Calculated properties

With r²SCAN, we obtain for Ac2MgSiN4 (P2_1/m) a volume per atom of 14.9 A^3/atom. With r2SCAN+rVV10, we obtain for BiScO4 (P-1) a volume per atom of 12.6 A^3/atom. With r²SCAN, we obtain for KZr4AlC2O2 (P63/mmc) a volume per atom of 15.2 A^3/atom. With r²SCAN, we obtain for Y11ScCo35GaB24 (Cm) a volume per atom of 10.8 A^3/atom. Calculations on Na2Ge2O3 (I2_13) with r²SCAN yield a volume per atom of 14.5 A^3/atom. With r2SCAN+rVV10, we obtain for 1T-vanadium diselenide a volume per atom of 20.6 A^3/atom. With r2SCAN+rVV10, we obtain for AsTe3 (P321) a volume per atom of 42.1 A^3/atom. With r²SCAN, we obtain for K6Mo2O9 (Fm-3m) a volume per atom of 20.6 A^3/atom.